Computed values

## Cs3AgMn2Br8 (space group P-3m1)
HSE06 hybrid DFT results
largest absolute integrated magnetization in any Mn atomic sphere: 4.37 μB